{"compound": "quartz (O₂Si)", "space_group": "P3₂21", "system": "N at the O position complexed with P at the Si position, charge 0, C1 symmetry, local vibrational mode: the highest of 3, shared by the defect's P and N", "method": "HSE06 at r²SCAN's lattice", "remark": "its lab check passed, but had no case like this", "harmonic wavenumber [cm-1]": 1424}